{"formula": "Pt2Ga2Ge", "sg": "P-3m1", "case": "(01-11) surface", "xc": "DFT (r2SCAN)", "surface formation energy [J m-2]": 0.53}
{"formula": "rubidium tellurite (01-11) surface", "sg": "No. 147", "xc": "DFT (r2SCAN)", "remark": "perhaps lowered by a distortion", "surface formation energy [J m-2]": 0.25}
{"formula": "Cs2LuGaO4", "sg": "P1", "case": "(1-10) surface", "xc": "DFT (r2SCAN)", "surface formation energy [J m-2]": 0.71}
{"formula": "Mn3Ta2O8 (211) surface", "sg": "No. 88", "xc": "DFT (r2SCAN)", "remark": "perhaps lowered by a distortion", "surface formation energy [J m-2]": 0.96}
{"formula": "Hf7TiO16", "sg": "P1", "case": "(001) surface", "xc": "DFT (r2SCAN)", "surface formation energy [J m-2]": 1.51}
{"formula": "HgGe5Si2SbAs", "sg": "P3m1", "case": "(10-11) surface", "xc": "DFT (r2SCAN)", "remark": "may be polar", "surface formation energy [J m-2]": 0.87}
{"formula": "tantalum monocarbide (20-21) surface", "sg": "No. 194", "xc": "DFT (r2SCAN)", "surface formation energy [J m-2]": 2.48, "experiment": "TaC (phase not stated): mean surface energy = 1.29 J/m² (1373 K)"}
{"formula": "wurtzite gallium antimonide (10-12) surface", "sg": "No. 186", "xc": "r2SCAN+rVV10", "remark": "may be polar", "surface formation energy [J m-2]": 0.82}
{"formula": "Zn8Si18O41(BO3)2 (100) surface", "sg": "No. 5", "xc": "DFT (r2SCAN)", "surface formation energy [J m-2]": 0.97}
{"formula": "Fe7Sn (100) surface", "sg": "No. 229", "xc": "DFT (r2SCAN)", "surface formation energy [J m-2]": 1.81}
{"formula": "Ti2O3(TeO3)", "sg": "P21/c", "case": "(001) surface", "xc": "r2SCAN+rVV10", "surface formation energy [J m-2]": 0.38}
{"formula": "HfTa8Pt8AuGa9", "sg": "P31m", "case": "(2-1-11) surface", "xc": "DFT (r2SCAN)", "remark": "may be polar", "surface formation energy [J m-2]": 2.03}
{"formula": "Ta3Zn3N (211) surface", "sg": "No. 227", "xc": "DFT (r2SCAN)", "surface formation energy [J m-2]": 2.26}
{"formula": "W5Al3", "sg": "P4/mmm", "case": "(111) surface", "xc": "DFT (r2SCAN)", "surface formation energy [J m-2]": 2.31}
{"formula": "cuprous sulfide (11-20) surface", "sg": "No. 194", "xc": "r2SCAN+rVV10", "remark": "perhaps lowered by a distortion", "surface formation energy [J m-2]": 0.36}
{"formula": "ScMgRhSn (310) surface", "sg": "No. 216", "xc": "DFT (r2SCAN)", "surface formation energy [J m-2]": 0.95}
{"formula": "SrLa3Te4 (310) surface", "sg": "No. 221", "xc": "DFT (PBEsol)", "surface formation energy [J m-2]": 0.63}
{"formula": "Se8S (130) surface", "sg": "No. 5", "case": "differently terminated", "xc": "r2SCAN+rVV10", "surface formation energy [J m-2]": 0.22}
{"formula": "NaC6 (001) surface", "sg": "No. 71", "xc": "DFT (r2SCAN)", "surface formation energy [J m-2]": 0.14}
{"formula": "zinc silicon arsenide (103) surface", "sg": "No. 112", "xc": "r2SCAN+rVV10", "surface formation energy [J m-2]": 0.99}
{"formula": "scandium arsenate (111) surface", "sg": "No. 65", "xc": "DFT (r2SCAN)", "surface formation energy [J m-2]": 0.34}
{"formula": "Ca2Mg2Cu6Zn9 (11-23) surface", "sg": "No. 166", "xc": "DFT (r2SCAN)", "surface formation energy [J m-2]": 1.06}
{"formula": "Ba2CdTe4", "sg": "Pc", "case": "(102) surface", "xc": "r2SCAN+rVV10", "surface formation energy [J m-2]": 0.46}
{"formula": "Hf2Zr2Os2PdPtSb4 (021) surface", "sg": "No. 5", "xc": "DFT (r2SCAN)", "remark": "may be polar", "surface formation energy [J m-2]": 1.69}
{"formula": "Cu6Sn4Si6P12S (110) surface", "sg": "No. 217", "xc": "DFT (r2SCAN)", "remark": "may be polar", "surface formation energy [J m-2]": 0.83}
{"formula": "Lu4Sc9Si2S11 (-212) surface", "sg": "No. 2", "xc": "DFT (r2SCAN)", "surface formation energy [J m-2]": 0.71}
{"formula": "Mn2Ge3O8 (100) surface", "sg": "No. 12", "xc": "r2SCAN+U", "surface formation energy [J m-2]": 0.84}
{"formula": "CaPb3Te4", "sg": "Pm-3m", "case": "(110) surface", "xc": "r2SCAN+rVV10", "surface formation energy [J m-2]": 0.47}
{"formula": "Ta2N", "sg": "P42/mnm", "case": "(100) surface", "xc": "DFT (r2SCAN)", "remark": "perhaps lowered by a distortion", "surface formation energy [J m-2]": 2.43}
{"formula": "KNiF5 (111) surface", "sg": "No. 19", "case": "spin-restricted", "xc": "DFT (r2SCAN)", "remark": "may be polar", "surface formation energy [J m-2]": 0.31}
{"formula": "Ta2V3Si (11-20) surface", "sg": "No. 194", "xc": "DFT (r2SCAN)", "surface formation energy [J m-2]": 2.66}
{"formula": "WTeI", "sg": "F-43m", "case": "(311) surface", "xc": "r2SCAN+rVV10", "remark": "may be polar", "surface formation energy [J m-2]": 0.44}